clean Si(001)-2×1 having a lone antimony atom in the subsurface position just under the site, reaction SiH2Cl2(g) → SiHCl2* + H* (dissociative adsorption) at the two atoms of one dimer (bare Si and bare Si), surface cell area 2.36 nm²; transition-state theory on HSE06-D3(BJ)//r2SCAN+rVV10 (remark: r2SCAN+rVV10 missed its lab check on barriers; its electronic state is in doubt); log k (base 10, s⁻¹) referenced to the adsorbed state, T = 800 °C: 10.9; log k (base 10, s⁻¹) referenced to the adsorbed state, T = 1000 °C: 11.1
otherwise H-passivated Si(001)-2×1 surface, reaction SnH4(g) → SnH3* + H* (dissociative adsorption) at the two atoms of one dimer (bare Ge and bare Ge), surface cell area 2.36 nm²; transition-state theory on ωB97M-V//r2SCAN+rVV10 with a CCSD(T) cluster correction (remark: r2SCAN+rVV10 missed its lab check on barriers); log k (base 10, s⁻¹) referenced to the adsorbed state, T = 800 °C: 11.3; log k (base 10, s⁻¹) referenced to the adsorbed state, T = 1000 °C: 11.5
GaN(11-20) surface without adsorbates, reaction Ge (adatom) + Ga (top layer) → Ge (top layer) + Ga (adatom) (an adatom's exchange into the top layer), surface cell area 1.14 nm²; transition-state theory on ωB97M-V//r2SCAN+rVV10 (remark: not checked against measurements); lg(k/s⁻¹) at 700 °C: 6.3; lg(k/s⁻¹) at 900 °C: 7.5; lg(k/s⁻¹) at 1100 °C: 8.3
alpha-cristobalite SiO2 (101) surface, single silanol coverage 4.9 /nm², reaction O-H* + MoCl5 → O-MoCl4* + HCl (first ligand exchange), surface cell area 1.63 nm²; transition-state theory on HSE06-D3(BJ)//r2SCAN+rVV10 (remark: r2SCAN+rVV10 missed its lab check on barriers); log k (base 10, s⁻¹) referenced to the adsorbed state, T = 400 °C: 8.2
GaSb(110) surface without adsorbates, reaction Zn (adatom) + Ga (top layer) → Zn (top layer) + Ga (adatom) (an adatom's exchange into the top layer), surface cell area 1.58 nm²; transition-state theory on HSE06-D3(BJ)//r2SCAN+rVV10 (remark: not checked against measurements); lg(k/s⁻¹) at 400 °C: 5.8; lg(k/s⁻¹) at 550 °C: 7.1; lg(k/s⁻¹) at 700 °C: 8.0
clean Si(001)-(2×1), reaction SiH3CH3(g) → SiH2CH3* + H* (dissociative adsorption) at facing atoms of two dimer rows (bare Si and bare Si), surface cell area 2.36 nm²; transition-state theory on r2SCAN+rVV10 (remark: this method missed its lab check on barriers; a lower path may exist; a state with two lone dangling bonds may have a lower, spin-polarized form); log k (base 10, s⁻¹) referenced to the adsorbed state, T = 1000 °C: 11.9
β-Si3N4(0001) with 6.0 NH2 and 6.0 NH per nm², reaction N-H* + N-SiCl3* → (N)2SiCl2* + HCl (later ligand exchange; following N-H* + SiCl4 → N-SiCl3* + HCl; the grafted Si is bonded to one NH of the surface), 1.50 nm² cell; transition-state theory on ωB97M-V//r2SCAN+rVV10 (remark: r2SCAN+rVV10 missed its lab check on barriers); lg(k/s⁻¹) at 100 °C: -15.2; lg(k/s⁻¹) at 200 °C: -9.5; lg(k/s⁻¹) at 300 °C: -5.8; lg(k/s⁻¹) at 400 °C: -3.2
otherwise H-covered Ge(110), reaction CH3* + H* → CH4(g) (recombinative desorption) at two bonded surface atoms (Ge-CH3 and Ge-H), 1.36 nm² cell; transition-state theory on HSE06-D3(BJ)//r2SCAN+rVV10 (remark: r2SCAN+rVV10 missed its lab check on barriers; a higher saddle may lie on the way; the surface rearranged as it relaxed); lg(k/s⁻¹) at 300 °C: -9.1; lg(k/s⁻¹) at 400 °C: -5.7; lg(k/s⁻¹) at 500 °C: -3.2
clean Si0.75Ge0.25(001)-(2×1) surface of a layer commensurate with the silicon lattice (−1.0% in-plane strain), reaction SiH2Cl2(g) → SiHCl2* + H* (dissociative adsorption) at the two atoms of one dimer (bare Ge and bare Ge), surface cell area 2.36 nm²; transition-state theory on HSE06-D3(BJ)//r2SCAN+rVV10 (remark: r2SCAN+rVV10 missed its lab check on barriers; one random arrangement of the alloy); log k (base 10, s⁻¹) referenced to the adsorbed state, T = 800 °C: 9.0; log k (base 10, s⁻¹) referenced to the adsorbed state, T = 1000 °C: 9.5
AlN(10-10) fully covered by NH2 on the top Al sites and H on the top N sites, one per site, reaction N-AlMe(OiPr)* + H → N-AlMe* + iPrOH (ligand's removal by a hydrogen atom; following N-H* + AlMe2(OiPr) → N-AlMe(OiPr)* + CH4; the grafted Al is bonded to one N and one NH2 of the surface), surface cell area 0.93 nm²; transition-state theory on rev-vdW-DF2//r2SCAN+rVV10 (remark: not checked against measurements; the products lie above the transition state); log k (base 10, s⁻¹) referenced to the adsorbed state, T = 300 °C: 8.0; log k (base 10, s⁻¹) referenced to the adsorbed state, T = 400 °C: 8.7
otherwise clean GaAs(110), reaction C2H5* → H* + C2H4(g) (β-hydride elimination; the group's β H atom goes to a surface As atom that is bonded to its site) at two bonded surface atoms (Ga-C2H5 and bare As), 1.35 nm² cell; transition-state theory on RPBE//r2SCAN+rVV10 (remark: not checked against measurements); lg(k/s⁻¹) at 400 °C: 1.5; lg(k/s⁻¹) at 550 °C: 3.6; lg(k/s⁻¹) at 700 °C: 5.0
uncovered TiN(100) surface, reaction ZnEt2 → ZnEt* + Et* (dissociative adsorption), surface cell area 1.16 nm²; transition-state theory on r2SCAN+rVV10 (remark: this method missed its lab check on barriers); log k (base 10, s⁻¹) referenced to the adsorbed state, T = 100 °C: 4.3; log k (base 10, s⁻¹) referenced to the adsorbed state, T = 200 °C: 6.1; log k (base 10, s⁻¹) referenced to the adsorbed state, T = 300 °C: 7.3; log k (base 10, s⁻¹) referenced to the adsorbed state, T = 400 °C: 8.1